formula; symmetry; system; functional; remark; result
Rh3Cr2(101) slab; I4/mmm; film 7.8 angstroms in thickness; DFT (PBEsol); doubtful; "DOS near E_F (about ±0.2 eV) 1.296 states/eV per atom; spin polarization around the Fermi energy 11.81 %; largest on-site spin moment 1.756 μB"
HfAs; Cmcm; (001) surface, 10.9 Å film; r2SCAN+SOC; -; DOS near E_F (about ±0.2 eV) 0.448 states/eV per atom